Computed values

According to DFT (r2SCAN), Mo5As4 (I4/m) has a plasma frequency of 3.38 eV, a √⟨v_F²⟩ of 4.30 ×10⁵ m/s, a resistivity–mean free path product (ρλ) of 19.2 ×10⁻¹⁶ Ω m², a smallest principal plasma frequency of 2.37 eV, a Drude plasma energy (maximum over directions) of 4.79 eV and a ρλ product along the best axis of 9.55 ×10⁻¹⁶ Ω m².
According to DFT (r2SCAN), USr3Rb4O8 (R-3m, #166) has a conduction-band density-of-states effective mass of 29 m0, a 300 K effective density of conduction-band states NC of 4e+21 cm⁻³, a gap to the next-higher conduction band of 0.72 eV, a mh* of 2.1 m0, a density-of-states mass md* for holes of 3.5 m0 and a hole effective density of states (Nv) at 300 K of 1.7e+20 cm⁻³.
At the r²SCAN+U level, Mn3CrSn2P6O24 (P1, #1) shows a V/N of 12 Å^3/atom.
According to r²SCAN+rVV10, SrI2·6H2O (P321, #150) has a conduction-band density-of-states effective mass of 0.38 m0, a 300 K effective density of conduction-band states NC of 6e+18 cm⁻³, a gap to the next-higher conduction band of 1.84 eV, a mh* of 1.2 m0, a density-of-states mass md* for holes of 6.5 m0 and a hole effective density of states (Nv) at 300 K of 4.2e+20 cm⁻³.
At the DFT (r2SCAN) level, Ag6AuIn2 (C2/m) shows a computed energy band gap of 0.0 eV.
At the DFT (r2SCAN) level, MoTiRb2N4 (I-4, #82) shows a shortest Mo–N distance of 1.85 Å, a shortest Ti–N distance of 1.90 Å and a shortest Rb–N distance of 3.07 Å.
At the r²SCAN+U level, FeMn3O8 (P6_3mc, #186) shows an elastic constant C11 of 294 GPa, an elastic constant C12 of 90.1 GPa, an elastic constant C13 of 78.5 GPa, an elastic constant C33 of 188 GPa and an elastic constant C44 of 65.7 GPa.
At the DFT (r2SCAN) level, SnAgF6 (P-1, #2) shows a magnetic moment per atom of 0.0 μ_B/atom.
At the DFT (r2SCAN) level, Pt5Ba4P5 (Cmcm, #63) shows a mean Ba Bader volume of 24.0 Å3, a mean Pt Bader volume of 23.3 Å3 and a mean P Bader volume of 19.5 Å3.
According to r²SCAN+U+rVV10, Co2Tl3Br8 (P-1, #2) has a site-projected magnetic moment of Co of 2.53 Bohr magnetons.
According to r²SCAN+rVV10, InYTe2 (P3m1, #156) has a shortest Y–Te distance of 3.01 Å and a shortest In–Te distance of 3.23 Å.
At the DFT (r2SCAN) level, Rh2Mg2Si (P4/mbm, #127) shows a plasma frequency of 4.87 eV, a √⟨v_F²⟩ of 5.83 ×10⁵ m/s, a resistivity–mean free path product (ρλ) of 13.3 ×10⁻¹⁶ Ω m², a smallest principal plasma frequency of 3.75 eV, a Drude plasma energy (maximum over directions) of 6.56 eV and a ρλ product along the best axis of 7.72 ×10⁻¹⁶ Ω m².